First-principles data

At the GGA-PBE level, half-Heusler BiNiSc ((001) plane strained biaxially by -1.6%) (remark: doubtful: the gap is so narrow that the bands may be crossed or inverted) shows a calculated lowest direct bandgap of 0.977 eV.